Computed values

The reaction C4H9* + NH3 → C4H10 + NH2* at a full inhibitor layer of butanethiol (bound by BuSH → C4H9* + S* + ½ H2; 2.7 per nm²) on bare W(110) slab (1.48 nm² cell, gas at 10 Pa) was studied in transition-state theory on optB88-vdW//r2SCAN+rVV10 (remark: r2SCAN+rVV10 missed its lab check on layers' densities and losses), where its log10 of the reverse rate constant in s⁻¹ at 250 °C equals -4.9, its kB T² d ln k_des/dT for the gaseous product at 250 °C equals 0.50 eV, its decadic logarithm of the rate constant for release of the gaseous product from the surface in s⁻¹ at 250 °C equals 10.8 and its log10 of the probability of reaction per gas-surface collision at 250 °C equals -8.1.